| Formula | Symmetry | Theory | Calculated band gap [eV] |
|---|---|---|---|
| Ge₂Sc₂Te₅ | P3̄m1, #164 | HSE06 | 1.02 |